First-principles data

[r2SCAN with semicore states] a-InGaZnO4 at a low density of 5.53 g/cm³, O atom (bonded to 2 In, 1 Ga and 1 Zn at 1.93 to 2.34 Å), defect-free quenched configuration #7 (remark: such values missed their lab check; a learned potential made the glass): quadrupole coupling C_Q of ¹⁷O = 1.26 MHz
[r2SCAN+rVV10//rev-vdW-DF2] adsorbed SiH2(CH3)2 on Mo(110) (remark: the same calculation in rev-vdW-DF2 missed its lab check on binding energies; some starts fell apart, so it may be short-lived): harmonic free energy of adsorption at 10 Pa (200 °C) = -1.21 eV, harmonic free energy of adsorption at 10 Pa (300 °C) = -0.96 eV, harmonic free energy of adsorption at 10 Pa (400 °C) = -0.70 eV
[PBE0-D3(BJ) on r2SCAN+rVV10 geometries] a-C:H (36 at.% H, C96H54), reaction C=C + H2O → C(OH)-CH of one molecule with one C=C bond, at one 1.34 Å bond picked for a low transition state, with the attacked C bonded to 3 C, and the double bond's other C to 1 H and 2 C at angles of 116° and 128° to the bond (remark: the same calculation in r2SCAN+rVV10 missed its lab check on reaction energies; the glass is a bond-switching model): reaction energy (from the free gas and the empty glass, negative if favourable) = -0.49 eV
[r2SCAN-D4//ωB97X-D3(BJ)] gas-phase dissociative ionization e⁻ + SnCl(OMe) → Sn(OMe) + Cl⁺ + 2 e⁻ (remark: not checked against measurements): thermochemical threshold energy at 0 K = 17.24 eV